| Compound | Functional | Remark | Total energy with respect to the P3m1 structure [meV atom⁻¹] |
|---|---|---|---|
| 3C-SiC | PBE | doubtful: it includes the strain energy of another functional's geometry | -0.46 |